Compound; Space group; Case; Theory; Result
GaLiNi; P-62m; -; PET-OMat-S (machine-learned potential); bulk modulus 84 GPa
Fe2PtNi5; Pmmm; -1% biaxial strain in the (001) plane; PET-OMat-S (machine-learned potential); "strain energy 1.815 meV per atom; half-trace of the in-plane stress tensor (compression negative) -2.523 GPa"
BiSb5Se9; -; sheet, +1.6% uniaxial strain in its plane, at right angles to a shortest lattice vector; PET-OMAD-S (machine-learned potential); "strain energy 1.005 meV per atom; 2D uniaxial stress σ (positive in tension) 0.700 N/m"
ordered Cd0.5Hg0.5I2; P-4m2; (001) biaxial strain, ε = -0.75%; PBE+D3; "strain energy 0.347 meV per atom; half-trace of the in-plane stress tensor (compression negative) -0.170 GPa"
GeSeSnTe; Amm2; (001) biaxial strain, ε = -0.75%; DFT (PBEsol); "lattice parameter a 5.875 Å; b 5.900 Å; lattice parameter c 17.88 Å; ρ 6.396 g/cc; ⟨dNN⟩ 2.804 Å; min. Se–1NN distance 2.634 Å"
Al3Ga3NP5; Cm; -; DFT (r2SCAN); computed electronic band gap 0.40 eV
Co3Ir; Pm-3m; -; DFT (PBE); "density of states N(E) averaged over approximately EF ± 0.2 eV 1.428 states/eV per atom; electron spin polarization in an energy window around EF -28.50 %; maximum spin magnetic moment on a single atom 1.499 μ_B"
cubic Laves phase Ir2Zr; -; -; DFT (r2SCAN); wavenumber of the lowest-lying optical phonon at the Brillouin zone centre (negative if imaginary) -86.07 1/cm